[DFT-HSE06] tetragonal Pb6CdSe7 (space group I4/mmm), +1% biaxial strain in the (110) plane: calculated lowest direct band-gap energy E_dir = 1.016 eV, E_strain = 1.998 meV/atom, mean in-plane stress (negative in compression) = 1.073 GPa
[DD-r2SCANH] NaIrS2 (space group P-3m1): calculated lowest direct band-gap energy E_dir = 2.219 eV
[vdW-DF] tetragonal Ca2LaNbO6 (space group I4/m): calculated lowest direct band-gap energy E_dir = 3.219 eV
[HSE12] brookite TiO2 (space group Pbca): calculated lowest direct band-gap energy E_dir = 4.380 eV; vs measured: band gap 3.1 eV (brookite)